Ge(110) capped by a monolayer of F, one on each topmost Ge, etch step (*Ge)GeF3 + Br(g) → *Ge• + GeBrF3(g) (Br• breaking the last Ge-Ge back bond; once the site has reacted with 2 F2), simulation cell with a 1.36 nm² cross-section parallel to the surface
functional: r²SCAN+rVV10
remark: not checked against measurements; without the halogen atom's spin-orbit coupling
adsorption energy E_ads prior to reaction, with negative values for exothermic adsorption: -0.18 eV

pristine α-MoO3(010), ligand transfer O* + GeF4 → O-GeF3* + F*, which hands F to a top Mo atom (originally bonded to 6 O), simulation cell with a 1.29 nm² cross-section parallel to the surface
functional: ωB97M-V//r²SCAN+rVV10
remark: not checked against measurements; the slab may be too thin
adsorption energy E_ads prior to reaction, with negative values for exothermic adsorption: -0.36 eV
reaction energy relative to the separated reactants: 0.42 eV

otherwise chlorine-covered, 2×1-reconstructed (001) surface of silicon, reaction Si2Cl6(g) → Si2Cl5* + Cl* (dissociative adsorption) at the two atoms of one dimer (bare Si and bare Si), calculated in a cell of 2.36 square nanometers
functional: rev-vdW-DF2//r²SCAN+rVV10
remark: not checked against measurements
binding energy of the reactant to the surface (negative if bound): -0.70 eV
reaction energy ΔE (separated reactants → product): -2.06 eV

α-cristobalite SiO2(101) with a single-silanol surface concentration of 4.9 × 10¹⁴ cm⁻², reaction O-AlCl(OH)* + H2O → O-Al(OH)2* + HCl (co-reactant's ligand exchange; following O-H* + AlCl3 → O-AlCl2* + HCl and then O-AlCl2* + H2O → O-AlCl(OH)* + HCl; the grafted Al is bonded to one O and one OH of the surface), calculated in a cell of 1.63 square nanometers
functional: r²SCAN+rVV10
remark: not checked against measurements
binding energy of the reactant to the surface (negative if bound): -0.99 eV
energy of reaction ΔEr (reactants and products both separated): 0.34 eV
energy of the adsorbed products relative to the separated reactants, prior to desorption: -0.24 eV
ΔE_des (gaseous product): 0.58 eV

monoclinic ZrO2(-111) bearing 4.5 bridging OH per nm² (hydroxylated), reaction O-Ti(OiPr)3* + H2O → O-Ti(OH)(OiPr)2* + iPrOH (co-reactant's ligand exchange; following O-H* + Ti(OiPr)4 → O-Ti(OiPr)3* + iPrOH; the grafted Ti is bonded to two O of the surface), calculated in a cell of 1.33 square nanometers
functional: r²SCAN+rVV10
remark: not checked against measurements
binding energy of the reactant to the surface (negative if bound): -0.61 eV
energy of reaction ΔEr (reactants and products both separated): 0.29 eV
E(separated products) − E(separated reactants) at the best site found: 0.19 eV
energy of the adsorbed products relative to the separated reactants, prior to desorption: 0.05 eV
ΔE_des (gaseous product): 0.23 eV

clean GaSb(110), reaction Ga(CH3)3(g) → Ga(CH3)2* + CH3* (dissociative adsorption; Ga(CH3)2 goes to the Sb atom and CH3 to the Ga atom) at two bonded surface atoms (bare Ga and bare Sb), 1.58 nm² cell
functional: rev-vdW-DF2//r²SCAN+rVV10
remark: not checked against measurements
E_ads of the unreacted molecule (negative = bound): -0.68 eV
reaction energy from separated reactants to product: -0.99 eV

α-AlF3(01-12) with one added AlF3 unit, ligand transfer F* + SOCl2 → Cl* + SOFCl, which hands Cl to the added Al atom (originally bonded to 5 F), 1.92 nm² cell
functional: r²SCAN+rVV10
remark: not checked against measurements
adsorption energy E_ads prior to reaction, with negative values for exothermic adsorption: -1.51 eV
reaction energy at infinite separation of both reactants and products: 0.52 eV
ΔE_rxn (separated reactants → adsorbed products, before desorption): -0.95 eV
E_des(product): 1.47 eV
energy of reaction from isolated reactants to desorbed products, with the surface in its most stable structure found: 0.26 eV

hydroxylated anatase TiO2(001), with 4.7 terminal OH per nm², reaction O-H* + AlMe2(OiPr) → O-AlMe(OiPr)* + CH4 (first ligand exchange), 1.28 nm² cell
functional: HSE06-D3(BJ)//r²SCAN+rVV10
remark: not checked against measurements
E_ads of the unreacted molecule (negative = bound): -2.26 eV
E_rxn (separated products vs. separated reactants): -2.95 eV
energy of the separated products relative to the separated reactants, at the best site found: -3.53 eV
ΔE_rxn from the separated reactants to the adsorbed products, prior to desorption: -3.14 eV
energy required to desorb the gaseous product: 0.19 eV

pristine α-Al2O3(0001), ligand transfer O* + Hacnac → O-H* + acnac* (acnac = 4-iminopent-2-en-2-olate), which hands acnac to a top Al atom (originally bonded to 3 O), simulation cell with a 1.37 nm² cross-section parallel to the surface
functional: HSE06-D3(BJ)//r²SCAN+rVV10
remark: not checked against measurements
adsorption energy E_ads prior to reaction, with negative values for exothermic adsorption: -2.68 eV
reaction energy relative to the separated reactants: -2.96 eV
ΔE_rxn from separated reactants to product, lowest-energy surface structure found: -3.21 eV

AlN(0001):F (3 F per 4 top Al), ligand transfer F* + Hacac → acac* + HF, which hands acac to a top Al atom (originally bonded to 3 N and 3 F), simulation cell with a 1.33 nm² cross-section parallel to the surface
functional: RPBE//r²SCAN+rVV10
remark: not checked against measurements; the polar slab has an unscreened field
adsorption energy E_ads prior to reaction, with negative values for exothermic adsorption: -1.90 eV
ΔE_rxn (separated reactants → adsorbed products, before desorption): -1.83 eV
energy of reaction from isolated reactants to desorbed products, with the surface in its most stable structure found: -1.07 eV

hydroxylated monoclinic-phase HfO2(-111) at 2.3 terminal plus 2.3 bridging OH per nm², reaction O-H* + SnBr4 → O-SnBr3* + HBr (first ligand exchange), calculated in a cell of 1.31 square nanometers
functional: rev-vdW-DF2//r²SCAN+rVV10
remark: not checked against measurements
binding energy of the reactant to the surface (negative if bound): -1.42 eV
energy of reaction ΔEr (reactants and products both separated): -0.21 eV
E(separated products) − E(separated reactants) at the best site found: -0.38 eV
energy of the adsorbed products relative to the separated reactants, prior to desorption: -0.77 eV
ΔE_des (gaseous product): 0.56 eV

β-phase Si3N4(0001) at coverages of 6.0 NH2 nm⁻² and 6.0 NH nm⁻², reaction N-H* + B(OEt)3 → N-B(OEt)2* + EtOH (first ligand exchange), calculated in a cell of 1.50 square nanometers
functional: r²SCAN+rVV10
remark: not checked against measurements
binding energy of the reactant to the surface (negative if bound): -0.78 eV
energy of reaction ΔEr (reactants and products both separated): 0.07 eV
E(separated products) − E(separated reactants) at the best site found: -0.04 eV
energy of the adsorbed products relative to the separated reactants, prior to desorption: -0.44 eV
ΔE_des (gaseous product): 0.51 eV

otherwise adsorbate-free GaN(10-10) surface, reaction NH3(g) + CH3* → NH2* + CH4(g) (exchange with a surface group; the molecule's H atom bonds to the surface group's C atom, and the rest of the molecule stays on the surface) at a surface In atom next to N, next to an H-covered N atom, in-plane cell area 1.32 nm²
functional: r²SCAN+rVV10
remark: not checked against measurements
E_ads of the unreacted molecule (negative = bound): -1.64 eV
E_rxn (separated products vs. separated reactants): -0.71 eV
ΔE_rxn from the separated reactants to the adsorbed products, prior to desorption: -0.99 eV
energy required to desorb the gaseous product: 0.28 eV

clean Si0.5Ge0.5(001)-2×1, strained to the lattice of Si (−2.0%), reaction Si2H6(g) → Si2H5* + H* (dissociative adsorption; Si2H5 goes to the Ge atom and H to the Si atom) at the two atoms of one dimer (bare Si and bare Ge), 2.36 nm² cell
functional: r²SCAN+rVV10
remark: not checked against measurements; one random arrangement of the alloy
E_ads of the unreacted molecule (negative = bound): -0.61 eV
reaction energy from separated reactants to product: -2.16 eV

clean β2(2×4)-reconstructed InAs(001), reaction Si2H6(g) → SiH3* + SiH3* (dissociative adsorption; SiH3 goes to the In atom and SiH3 to the As atom) at a threefold atom at the trench's edge and the dimer atom that it bears (bare In and bare As), cell cross-section 2.96 nm² parallel to the surface
functional: HSE06-D3(BJ)//r²SCAN+rVV10
remark: not checked against measurements
E_ads of the unreacted molecule (negative = bound): -0.80 eV
reaction energy relative to the separated reactants, product at the best site found: -1.22 eV

(111)-oriented BaF2 surface, ligand transfer F* + BCl3 → Cl* + BFCl2, which hands Cl to a top Ba atom (originally bonded to 7 F), simulation cell with a 1.48 nm² cross-section parallel to the surface
functional: RPBE//r²SCAN+rVV10
remark: not checked against measurements
adsorption energy E_ads prior to reaction, with negative values for exothermic adsorption: -0.47 eV
reaction energy at infinite separation of both reactants and products: -0.66 eV
ΔE_rxn (separated reactants → adsorbed products, before desorption): -0.58 eV
E_des(product): -0.09 eV